Computed values

H-covered Ru(0001) (θ = 1 ML, fcc sites), S atom (bonded to 2 O, and to 2 Ru of the surface) of intact adsorbed SO2, coverage 0.99 per nm²; PBEsol ΔSCF on r2SCAN+rVV10 geometries (remark: a bond of the surface opens); S 2p3/2 core-level binding energy (CLBE, Fermi-level reference, aligned to one measured peak): 164.92 eV
α-cristobalite SiO<sub>2</sub>(101) with OSiMe3 and OH coverages of 2.4 and 2.4 nm⁻², S atom (in Cl2OS; bonded to O and 2 Cl, and to C of the surface) of reacted SOCl2 (turned into CH3Cl2OS (with CH3 from the slab, on Si)), coverage 0.61 per nm²; PBEsol ΔSCF on r2SCAN+rVV10 geometries (remark: its lab check passed, but had no case like this; one of several forms of this termination; other products may be lower; less sure, as electrons probably drifted into a level that the hole pulls down); S 2p3/2 core-level binding energy (CLBE, from the surface's pre-adsorption vacuum level, aligned to one measured peak): 171.48 eV
hydroxylated wurtzite ZnO(0001), with 5.6 bridging OH per nm², S atom (bonded to H and C, and to Zn of the surface; donating an H bond to O) of intact adsorbed EtSH, coverage 0.92 per nm²; PBEsol ΔSCF on r2SCAN+rVV10 geometries (remark: its lab check passed, but had no case like this; the slab has an unscreened polarization field; the slab's own field lowers the top's lines by roughly 0.2 eV against the substrate's; at best metastable, as a reacted form is lower; a bond of the surface opens); S 2p3/2 core-level binding energy (CLBE, from the surface's pre-adsorption vacuum level, aligned to one measured peak): 167.27 eV
bare Mo(110), S atom (bonded to 4 Mo of the surface) of reacted SO2 (split into 2 × O (on Mo) and S (on Mo)), coverage 0.89 per nm²; PBEsol ΔSCF on r2SCAN+rVV10 geometries (remark: other products may be lower); S 2p3/2 core-level binding energy (CLBE, Fermi-level reference, aligned to one measured peak): 161.72 eV